monoclinic HfO2 (P21/c), W on Hf's site next to a vacancy of Hf, charge -1, spin 1/2, about C1 symmetry, nucleus: W with 7 O at 1.75 to 2.30 Å, part of the defect, 3.67 Å from the atom with the most spin
functional: r²SCAN on HSE06 geometries
remark: transition-metal guests' couplings missed their lab check; this charge is never the stable one; the isotropic part lacks core polarization; in a test radical the isotropic part was over 25% off the all-electron value
axial hyperfine parameter b for ¹⁸³W (with A∥ = a + 2b): -0.09 MHz

ordered Hf₀.₅Zr₀.₅O₂ (Pc), vacancy–W complex (V(Zr)–W(Hf)), polar orthorhombic phase, Hf and Zr in alternate (001) planes, charge -1, spin 1/2, about C1 symmetry, nucleus: W with 7 O at 1.82 to 2.38 Å, part of the defect, 4.86 Å from the atom with the most spin
functional: PBEsol on HSE06 geometries
remark: transition-metal guests' couplings missed their lab check; this charge is never the stable one; the isotropic part lacks core polarization
axial hyperfine parameter b for ¹⁸³W (with A∥ = a + 2b): 0.04 MHz